First-principles data

When monoclinic Cu2P3O10 in P2_1/m is calculated with DFT-r2SCAN, the magnetization is 0.21 T and the electron spin polarisation at εF is -100 %.